Calculated properties

1. wurtzite GaN [P63mc], Li on Ga's site next to Sc on Ga's site, charge -1, spin 1/2, about C1 symmetry, nucleus: Ga with 4 N at 1.94 to 1.95 Å, 3.51 Å from the atom with the most spin: r2SCAN on HSE06 geometries quadrupole coupling eQVzz/h of ⁶⁹Ga 1.56 MHz, net spin on the atom (in its Voronoi cell) -0.002 electrons